{"formula": "tetragonal ZnSnO2", "sg": "#129", "xc": "DFT (LDA)", "mean electron mass [electron masses]": 0.31}
{"formula": "monoclinic YSc6InN8", "sg": "#12", "xc": "DFT (PBEsol)", "mean electron mass [electron masses]": 0.25}
{"formula": "Lu2CH2", "sg": "I-4m2", "xc": "mBJ", "mean electron mass [electron masses]": 1.62}
{"formula": "orthorhombic Rb2MnTe2", "sg": "#72", "case": "strained +4.5% in shear between [001] and [100]", "xc": "DFT (PBEsol)", "remark": "doubtful", "mean electron mass [electron masses]": 5.05}
{"formula": "trigonal SnPt2S6", "sg": "#162", "case": "+2% equibiaxial strain in (0001)", "xc": "DFT (LDA)", "mean electron mass [electron masses]": 0.65}
{"formula": "monoclinic Sn3PtSe8", "sg": "#12", "case": "-0.5% equibiaxial strain in (001)", "xc": "rev-vdW-DF2", "mean electron mass [electron masses]": 0.32}
{"formula": "cubic Mg4TeO7", "sg": "#216", "xc": "PBEsol+D3", "mean electron mass [electron masses]": 0.29}
{"formula": "orthorhombic Pb2CdWO6", "sg": "#44", "xc": "LAK", "remark": "doubtful", "mean electron mass [electron masses]": 1.89}
{"formula": "GeS", "case": "2D form, strained +2.4% along both in-plane axes", "xc": "revPBE", "mean electron mass [electron masses]": 1.15}
{"formula": "cubic K2NaAsCl6", "sg": "#225", "case": "at 2 gigapascals", "xc": "r2SCAN+D3(BJ)", "mean electron mass [electron masses]": 0.53}
{"formula": "Sc2InAlO6", "sg": "R3", "xc": "r2SCAN+D3(BJ)-ATM", "mean electron mass [electron masses]": 0.51}
{"formula": "tetragonal Ba2AlSbO6", "sg": "#123", "xc": "DFT (r2SCAN)", "mean electron mass [electron masses]": 0.29}
{"formula": "tetragonal TeMoO6", "sg": "#87", "xc": "TPSS", "mean electron mass [electron masses]": 0.34}
{"formula": "trigonal ScYAl2O6", "sg": "#164", "case": "-2% equibiaxial strain in (0001)", "xc": "DFT (LDA)", "remark": "doubtful", "mean electron mass [electron masses]": 0.43}
{"formula": "monoclinic Al2TaVO8", "sg": "#3", "xc": "r2SCAN+rVV10", "mean electron mass [electron masses]": 3.19}
{"formula": "monoclinic WMo3S4Se4", "sg": "#8", "case": "uniaxially strained by +4.5% along [001]", "xc": "GFN1-xTB (tight binding)", "mean electron mass [electron masses]": 0.85}